{"formula": "orthorhombic Mg5Sb4", "sg": "Cmce", "xc": "r2SCAN meta-GGA", "volume-normalized absorption cross section of a small nanosphere in water (400–700 nm) [μm²/μm³]": 8.3, "volume-normalized absorption cross section of a small nanosphere in water (700–1350 nm) [μm²/μm³]": 3.0}
{"formula": "tetragonal Cs2SnIBr5", "sg": "I4mm", "xc": "r2SCAN+rVV10", "energy above the ground-state hull [meV/atom]": 7, "E_coh per atom [eV per atom]": 2.93, "mass density [g cm⁻³]": 4.60, "DFT+SOC formation energy [eV per atom]": -1.385}
{"formula": "monoclinic Ru(HF2)F3", "sg": "C2/c", "xc": "r2SCAN+rVV10", "effective mass of electrons at an angle of 20° to [101] [mₑ]": 29}
{"formula": "rhombohedral Ca3ScNi8", "sg": "R3m", "xc": "r2SCAN meta-GGA", "calculated bandgap [eV]": 0.00}
{"formula": "monoclinic Ac2MgFeO6", "sg": "C2/m", "xc": "r2SCAN+U", "mean atomic volume [Å³/atom]": 12.5}
{"formula": "monoclinic ZrTi2NiPd3As4", "sg": "Pm", "xc": "r2SCAN meta-GGA", "electric field gradient V_zz at Zr [×10²¹ V/m²]": -3.10, "EFG asymmetry parameter η at the Zr site": 0.65, "abs(C_Q) for Zr [MHz]": 13.2, "highest ν_NQR(Zr) [MHz]": 3.70, "electric field gradient V_zz at Ni [×10²¹ V/m²]": -2.30, "EFG asymmetry parameter η at the Ni site": 0.60}
{"formula": "tetragonal HfSbAs", "sg": "P4/nmm", "xc": "r2SCAN meta-GGA", "remark": "metallic, and in good metals electrons carry most of the heat", "Pugh ratio (K/G)": 2.14, "longitudinal sound velocity [km/s]": 4.19, "S-wave velocity V_S [km/s]": 2.25, "average sound velocity [km/s]": 2.51, "Debye temperature θ_D [K]": 270, "κ_L,min [W m-1 K-1]": 0.63}
{"formula": "orthorhombic LaPd3Ge", "sg": "Cmcm", "xc": "r2SCAN meta-GGA", "width of the hyperbolic region [eV]": 0.00, "average interband contribution to Im(ε) in the 800–2500 nm range": 30}
{"formula": "LaCu4Si2", "sg": "Cmmm", "xc": "r2SCAN meta-GGA", "formation energy from the elements [eV per atom]": -0.40}
{"formula": "tetragonal Ac3Nb2N5S2", "sg": "I4/mmm", "xc": "r2SCAN meta-GGA", "shortest Nb–N bond length [Å]": 1.96, "shortest Ac–N bond length [Å]": 2.76, "shortest Nb–S bond length [Å]": 2.82}
{"formula": "monoclinic HfZr2Pd4P4", "sg": "Pm", "xc": "r2SCAN meta-GGA", "reflectance at 450 nm [%]": 46, "reflectance at 550 nm [%]": 51, "reflectance at 633 nm [%]": 50, "reflectance at 650 nm [%]": 50}
{"formula": "Sr4Mg3Al5", "sg": "P63/mmc", "xc": "r2SCAN meta-GGA", "formation energy from the elements [eV per atom]": -0.21}
{"formula": "monoclinic KMg3Pd(AsO4)3", "sg": "C2/c", "xc": "r2SCAN meta-GGA", "formation energy from the elements [eV per atom]": -1.96}
{"formula": "orthorhombic V3Ir3Pt2", "sg": "Immm", "xc": "r2SCAN meta-GGA", "electronic density of states at the Fermi level N(E_F) [per eV per atom]": 0.66}
{"formula": "monoclinic Ta2RuPd6", "sg": "C2/m", "xc": "r2SCAN meta-GGA", "mean atomic volume [Å³/atom]": 15.2}
{"formula": "CaBi2GaO6", "sg": "R3", "xc": "r2SCAN meta-GGA", "abs(C_Q) for Ga [MHz]": 7.78, "highest ν_NQR(Ga) [MHz]": 3.89}